First-principles data

We ran DFT-PBEsol on Ta5VAu2 in P-4m2 and found that its theoretical band gap Eg is 0.00 eV. When Ag4SiGeS6 in P1 is calculated with GW (G0W0@r2SCAN), the theoretical band gap Eg is 2.00 eV. We ran DFT-HSE06 on SrCd2As2 in P-3m1 and found that its theoretical band gap Eg is 0.88 eV. When Sc3SiCP2N in Pm is calculated with DFT-HSE06, the theoretical band gap Eg is 0.00 eV. When Cu3AgZn2Si2S8 in C2 is calculated with M08-SO, the theoretical band gap Eg is 4.79 eV. We ran DFT-r2SCAN on NbVN in P4/nmm and found that its theoretical band gap Eg is 0.00 eV. We ran revTPSS on La6Al2NO in Fm-3m and found that its theoretical band gap Eg is 0.00 eV. When SrTiSb2 in R-3m is calculated with MS2, the theoretical band gap Eg is 0.00 eV. When RhPt5Cu4 in P4/mmm is calculated with HISS, the theoretical band gap Eg is 0.00 eV. When Y3GaSe4S2 in P1 (+3.6% (001) biaxial strain, out-of-plane dimension fixed) is calculated with DFT-HSE06, the theoretical band gap Eg is 2.54 eV. When NbMoS2Se2 in R3m is calculated with DFT (LDA), the theoretical band gap Eg is 0.00 eV. We ran DD-RSH-CAM on Fr4HgP2 in R-3m and found that its theoretical band gap Eg is 1.31 eV. We ran evGW@r2SCAN on Al4Si3GeO14 in R-3m and found that its theoretical band gap Eg is 5.89 eV. When Al5As4Sb in I-4 is calculated with DFT-HSE06, the theoretical band gap Eg is 2.00 eV. When AuSbS2 in Pnma is calculated with evGW@r2SCAN, the theoretical band gap Eg is 1.26 eV. We ran DFT-r2SCAN on PtCu6Pb in P-6m2 and found that its theoretical band gap Eg is 0.00 eV. When Nb3MoRu2 in P4/mmm (uniaxial strain ∥ [001]: +1.5%) is calculated with DFT-r2SCAN, the theoretical band gap Eg is 0.00 eV. We ran DFT (LDA) on Lu2Mo2C3 in C2/m (biaxial ε∥ = -0.75%, (001) plane) and found that its theoretical band gap Eg is 0.00 eV. We ran DFT-HSE06 on C5H10N2NiO8 in P-1 and found that its theoretical band gap Eg is 4.90 eV. We ran PBEsol+SOC on paramontroseite VO2 in Pnma (+2% uniaxial strain along [001]) and found that its theoretical band gap Eg is 0.00 eV. In the lab, unstrained VO2 (monoclinic M1, P21/c) shows an optical gap of 0.6 eV (insulating phase). When SnBrCl in Cmmm is calculated with HSE06@PBE, the theoretical band gap Eg is 2.24 eV. When B11 TiCu ([110]–[001] shear strain: +2.25%) is calculated with DFT (LDA), the theoretical band gap Eg is 0.00 eV. When Zn6TiO8 in Fm-3m is calculated with DFT-PBEsol, the theoretical band gap Eg is 1.36 eV. When La8Ga6AlTl in Fmm2 is calculated with DFT-PBEsol, the theoretical band gap Eg is 0.00 eV.